According to DFT (PBEsol), an Al_Si center in a sheet of SiP (site fraction 1/32) has a total spin moment per cell of 1 μ_B and a largest on-site spin moment of 0.076 μ_B. At the PBEsol+SOC level, In substituting for V in UV2O6 in P-31m (1 in 6) shows a total spin moment per cell of 9.346 μ_B, a largest on-site spin moment of 1.288 μ_B and a maximum magnitude of the site-projected orbital moment of 1.162 μ_B. According to r²SCAN+D3(BJ)-ATM, a Va_Hf[0] center in rhombohedral VZrHfS6 in R3 (36 atoms/cell) has a total spin moment per cell of 0.000 μ_B and a largest on-site spin moment of 0.000 μ_B. At the mBJ level, a Rh_Cd[0] center in cubic Rh2CdO4 in Fd-3m (28 atoms/cell) shows a total spin moment per cell of 3 μ_B and a largest on-site spin moment of 2.335 μ_B.